Computed values

1. monoclinic HfO2 (P21/c), Li on Hf's site, net spin 3 μB at charge +2 and 2 μB at charge +1: HSE (remark: the same atoms are lower as another defect; the spin is unsure; the host also self-traps holes; from an extrapolated curve; such barriers missed their lab check, and real ones can be far lower) classical activation energy for hole capture at charge +1, from the CC diagram 0.16 eV, Marcus-theory energy barrier to hole capture, initial charge +1 0.17 eV